r2SCAN+U gives rhombohedral Ca₄MnF₁₀ [R-3m] a √⟨u_c²⟩ of Ca at 298 K of 0.080 angstrom, an rms vibrational amplitude of calcium in a direction perpendicular to c at 298 K of 0.078 angstrom, a √⟨u_c²⟩ of Mn at 298 K of 0.083 angstrom, an rms vibrational amplitude of manganese in a direction perpendicular to c at 298 K of 0.104 angstrom, a √⟨u_c²⟩ of F at 298 K of 0.098 angstrom and an rms vibrational amplitude of fluorine in a direction perpendicular to c at 298 K of 0.104 angstrom.

r2SCAN gives YAl2N3 [Cmc21] a u_rms(Y) along a at 298 K of 0.067 angstrom, an rms vibrational amplitude of Y in the b direction at 298 K of 0.073 angstrom, a √⟨u_c²⟩ of Y at 298 K of 0.071 angstrom, a u_rms(Al) along a at 298 K of 0.062 angstrom, an rms vibrational amplitude of Al in the b direction at 298 K of 0.060 angstrom and a √⟨u_c²⟩ of Al at 298 K of 0.060 angstrom.

r2SCAN predicts that orthorhombic La₂HfO₅ [Pnma] has a u_rms(O) along a at 298 K of 0.108 angstrom, an rms vibrational amplitude of O in the b direction at 298 K of 0.088 angstrom and a √⟨u_c²⟩ of O at 298 K of 0.097 angstrom.

r2SCAN predicts that BaP10 [Cmc21] has a u_rms(Ba) along a at 298 K of 0.152 angstrom, an rms vibrational amplitude of Ba in the b direction at 298 K of 0.122 angstrom, a √⟨u_c²⟩ of Ba at 298 K of 0.144 angstrom, a u_rms(P) along a at 298 K of 0.099 angstrom, an rms vibrational amplitude of P in the b direction at 298 K of 0.121 angstrom and a √⟨u_c²⟩ of P at 298 K of 0.106 angstrom.

r2SCAN predicts that hexagonal Sr₃(BO₃)P [P6₃/mmc] has a √⟨u_c²⟩ of Sr at 298 K of 0.094 angstrom, an rms vibrational amplitude of strontium in a direction perpendicular to c at 298 K of 0.089 angstrom, a √⟨u_c²⟩ of B at 298 K of 0.093 angstrom, an rms vibrational amplitude of boron in a direction perpendicular to c at 298 K of 0.070 angstrom, a √⟨u_c²⟩ of P at 298 K of 0.089 angstrom and an rms vibrational amplitude of phosphorus in a direction perpendicular to c at 298 K of 0.102 angstrom.

r2SCAN+rVV10 gives monoclinic Sc₂Te₃ [C2/m] a u_rms(Sc) along a at 298 K of 0.102 angstrom, an rms vibrational amplitude of Sc in the b direction at 298 K of 0.101 angstrom, a √⟨u_c²⟩ of Sc at 298 K of 0.109 angstrom, a u_rms(Te) along a at 298 K of 0.099 angstrom, an rms vibrational amplitude of Te in the b direction at 298 K of 0.098 angstrom and a √⟨u_c²⟩ of Te at 298 K of 0.101 angstrom.

r2SCAN predicts that hexagonal NaY₃SiS₇ [P6₃] has a √⟨u_c²⟩ of Na at 298 K of 0.094 angstrom, an rms vibrational amplitude of sodium in a direction perpendicular to c at 298 K of 0.093 angstrom, a √⟨u_c²⟩ of Y at 298 K of 0.095 angstrom, an rms vibrational amplitude of yttrium in a direction perpendicular to c at 298 K of 0.087 angstrom, a √⟨u_c²⟩ of Si at 298 K of 0.072 angstrom and an rms vibrational amplitude of silicon in a direction perpendicular to c at 298 K of 0.084 angstrom.

r2SCAN gives tetragonal Cu₂CdO₄ [I4₁/a] a √⟨u_c²⟩ of Cu at 298 K of 0.058 angstrom, an rms vibrational amplitude of copper in a direction perpendicular to c at 298 K of 0.069 angstrom, a √⟨u_c²⟩ of Cd at 298 K of 0.077 angstrom, an rms vibrational amplitude of cadmium in a direction perpendicular to c at 298 K of 0.079 angstrom, a √⟨u_c²⟩ of O at 298 K of 0.070 angstrom and an rms vibrational amplitude of oxygen in a direction perpendicular to c at 298 K of 0.086 angstrom.

r2SCAN+U gives monoclinic CsMnF₄·2H₂O [C2/c] a u_rms(O) along a at 298 K of 0.155 angstrom, an rms vibrational amplitude of O in the b direction at 298 K of 0.201 angstrom, a √⟨u_c²⟩ of O at 298 K of 0.148 angstrom, a u_rms(H) along a at 298 K of 0.178 angstrom, an rms vibrational amplitude of H in the b direction at 298 K of 0.215 angstrom and a √⟨u_c²⟩ of H at 298 K of 0.183 angstrom.

r2SCAN predicts that monoclinic CuP₂O₆ [C2/c] has a u_rms(O) along a at 298 K of 0.127 angstrom, an rms vibrational amplitude of O in the b direction at 298 K of 0.114 angstrom and a √⟨u_c²⟩ of O at 298 K of 0.106 angstrom.

r2SCAN+rVV10 predicts that tetragonal Mg₂Cd₃TeS₄ [I-4m2] has a √⟨u_c²⟩ of S at 298 K of 0.121 angstrom and an rms vibrational amplitude of sulfur in a direction perpendicular to c at 298 K of 0.111 angstrom.

r2SCAN gives Rh3Te2 [Cmcm] a u_rms(Rh) along a at 298 K of 0.099 angstrom, an rms vibrational amplitude of Rh in the b direction at 298 K of 0.078 angstrom, a √⟨u_c²⟩ of Rh at 298 K of 0.074 angstrom, a u_rms(Te) along a at 298 K of 0.075 angstrom, an rms vibrational amplitude of Te in the b direction at 298 K of 0.076 angstrom and a √⟨u_c²⟩ of Te at 298 K of 0.075 angstrom.

r2SCAN+U predicts that tetragonal GaGeMoO₆ [P4₂nm] has a √⟨u_c²⟩ of Ga at 298 K of 0.054 angstrom, an rms vibrational amplitude of gallium in a direction perpendicular to c at 298 K of 0.062 angstrom, a √⟨u_c²⟩ of Ge at 298 K of 0.050 angstrom, an rms vibrational amplitude of germanium in a direction perpendicular to c at 298 K of 0.055 angstrom, a √⟨u_c²⟩ of Mo at 298 K of 0.047 angstrom and an rms vibrational amplitude of molybdenum in a direction perpendicular to c at 298 K of 0.052 angstrom.

r2SCAN+rVV10 gives Ba4In2Se2S5 [P4/mbm] a √⟨u_c²⟩ of S at 298 K of 0.109 angstrom and an rms vibrational amplitude of sulfur in a direction perpendicular to c at 298 K of 0.113 angstrom.

r2SCAN gives orthorhombic Na₂GdCl₅ [Pnma] a u_rms(Cl) along a at 298 K of 0.155 angstrom, an rms vibrational amplitude of Cl in the b direction at 298 K of 0.160 angstrom and a √⟨u_c²⟩ of Cl at 298 K of 0.150 angstrom.

r2SCAN gives GaAl2N3 [Cc] a u_rms(Ga) along a at 298 K of 0.056 angstrom, an rms vibrational amplitude of Ga in the b direction at 298 K of 0.056 angstrom, a √⟨u_c²⟩ of Ga at 298 K of 0.057 angstrom, a u_rms(Al) along a at 298 K of 0.056 angstrom, an rms vibrational amplitude of Al in the b direction at 298 K of 0.056 angstrom and a √⟨u_c²⟩ of Al at 298 K of 0.057 angstrom.

r2SCAN predicts that rhombohedral Hf₅Al₂C₃ [R-3m] has a √⟨u_c²⟩ of Hf at 298 K of 0.053 angstrom, an rms vibrational amplitude of hafnium in a direction perpendicular to c at 298 K of 0.051 angstrom, a √⟨u_c²⟩ of Al at 298 K of 0.063 angstrom, an rms vibrational amplitude of aluminum in a direction perpendicular to c at 298 K of 0.118 angstrom, a √⟨u_c²⟩ of C at 298 K of 0.066 angstrom and an rms vibrational amplitude of carbon in a direction perpendicular to c at 298 K of 0.059 angstrom.

r2SCAN gives rhombohedral Ni₂PtSi₄ [R-3m] a √⟨u_c²⟩ of Ni at 298 K of 0.058 angstrom, an rms vibrational amplitude of nickel in a direction perpendicular to c at 298 K of 0.074 angstrom, a √⟨u_c²⟩ of Pt at 298 K of 0.055 angstrom, an rms vibrational amplitude of platinum in a direction perpendicular to c at 298 K of 0.093 angstrom, a √⟨u_c²⟩ of Si at 298 K of 0.086 angstrom and an rms vibrational amplitude of silicon in a direction perpendicular to c at 298 K of 0.073 angstrom.

r2SCAN gives monoclinic Mg₂ZrO₄ [C2/m] a u_rms(Mg) along a at 298 K of 0.071 angstrom, an rms vibrational amplitude of Mg in the b direction at 298 K of 0.071 angstrom, a √⟨u_c²⟩ of Mg at 298 K of 0.076 angstrom, a u_rms(Zr) along a at 298 K of 0.077 angstrom, an rms vibrational amplitude of Zr in the b direction at 298 K of 0.061 angstrom and a √⟨u_c²⟩ of Zr at 298 K of 0.067 angstrom.

r2SCAN gives monoclinic Na₃GaB₄O₉ [P2₁/m] a u_rms(Na) along a at 298 K of 0.107 angstrom, an rms vibrational amplitude of Na in the b direction at 298 K of 0.120 angstrom, a √⟨u_c²⟩ of Na at 298 K of 0.122 angstrom, a u_rms(Ga) along a at 298 K of 0.078 angstrom, an rms vibrational amplitude of Ga in the b direction at 298 K of 0.074 angstrom and a √⟨u_c²⟩ of Ga at 298 K of 0.072 angstrom.

r2SCAN+rVV10 gives tetragonal Hg₂GeSiAs₄ [I-4] a √⟨u_c²⟩ of Hg at 298 K of 0.167 angstrom, an rms vibrational amplitude of mercury in a direction perpendicular to c at 298 K of 0.163 angstrom, a √⟨u_c²⟩ of Ge at 298 K of 0.098 angstrom, an rms vibrational amplitude of germanium in a direction perpendicular to c at 298 K of 0.100 angstrom, a √⟨u_c²⟩ of Si at 298 K of 0.097 angstrom and an rms vibrational amplitude of silicon in a direction perpendicular to c at 298 K of 0.097 angstrom.

r2SCAN gives orthorhombic Sn₂O(CN₂) [Pccn] a u_rms(O) along a at 298 K of 0.150 angstrom, an rms vibrational amplitude of O in the b direction at 298 K of 0.101 angstrom, a √⟨u_c²⟩ of O at 298 K of 0.099 angstrom, a u_rms(N) along a at 298 K of 0.151 angstrom, an rms vibrational amplitude of N in the b direction at 298 K of 0.127 angstrom and a √⟨u_c²⟩ of N at 298 K of 0.127 angstrom.

r2SCAN predicts that trigonal NaLi₂LaP₂ [P-3m1] has a √⟨u_c²⟩ of Na at 298 K of 0.115 angstrom, an rms vibrational amplitude of sodium in a direction perpendicular to c at 298 K of 0.122 angstrom, a √⟨u_c²⟩ of Li at 298 K of 0.152 angstrom, an rms vibrational amplitude of lithium in a direction perpendicular to c at 298 K of 0.112 angstrom, a √⟨u_c²⟩ of La at 298 K of 0.084 angstrom and an rms vibrational amplitude of lanthanum in a direction perpendicular to c at 298 K of 0.083 angstrom.

r2SCAN predicts that orthorhombic NaIO₃ [Pnma] has a u_rms(O) along a at 298 K of 0.130 angstrom, an rms vibrational amplitude of O in the b direction at 298 K of 0.137 angstrom and a √⟨u_c²⟩ of O at 298 K of 0.118 angstrom.

r2SCAN+rVV10 gives orthorhombic Ba₂HgS₃ [Pnma] a u_rms(S) along a at 298 K of 0.105 angstrom, an rms vibrational amplitude of S in the b direction at 298 K of 0.104 angstrom and a √⟨u_c²⟩ of S at 298 K of 0.109 angstrom.

r2SCAN gives Nb2AlC MAX phase [P63/mmc] a √⟨u_c²⟩ of Nb at 298 K of 0.053 angstrom, an rms vibrational amplitude of niobium in a direction perpendicular to c at 298 K of 0.053 angstrom, a √⟨u_c²⟩ of Al at 298 K of 0.061 angstrom, an rms vibrational amplitude of aluminum in a direction perpendicular to c at 298 K of 0.092 angstrom, a √⟨u_c²⟩ of C at 298 K of 0.065 angstrom and an rms vibrational amplitude of carbon in a direction perpendicular to c at 298 K of 0.060 angstrom.

r2SCAN predicts that SrCuSF [P4/nmm] has a √⟨u_c²⟩ of F at 298 K of 0.102 angstrom and an rms vibrational amplitude of fluorine in a direction perpendicular to c at 298 K of 0.093 angstrom.

r2SCAN+U predicts that trigonal CaMgCoF₆ [P-31c] has a √⟨u_c²⟩ of F at 298 K of 0.116 angstrom and an rms vibrational amplitude of fluorine in a direction perpendicular to c at 298 K of 0.105 angstrom.

r2SCAN+U predicts that rhombohedral Ca₃NiMnO₆ [R-3c] has a √⟨u_c²⟩ of O at 298 K of 0.074 angstrom and an rms vibrational amplitude of oxygen in a direction perpendicular to c at 298 K of 0.079 angstrom.

r2SCAN gives rhombohedral Ba₇Pt(BO₃)₆ [R-3] a √⟨u_c²⟩ of O at 298 K of 0.099 angstrom and an rms vibrational amplitude of oxygen in a direction perpendicular to c at 298 K of 0.106 angstrom.

r2SCAN predicts that trigonal LaInTeO₆ [P-31c] has a √⟨u_c²⟩ of O at 298 K of 0.095 angstrom and an rms vibrational amplitude of oxygen in a direction perpendicular to c at 298 K of 0.090 angstrom.

r2SCAN gives monoclinic MnV₂Se₂S₂ [C2/m] a u_rms(Mn) along a at 298 K of 0.104 angstrom, an rms vibrational amplitude of Mn in the b direction at 298 K of 0.114 angstrom, a √⟨u_c²⟩ of Mn at 298 K of 0.107 angstrom, a u_rms(V) along a at 298 K of 0.080 angstrom, an rms vibrational amplitude of V in the b direction at 298 K of 0.076 angstrom and a √⟨u_c²⟩ of V at 298 K of 0.076 angstrom.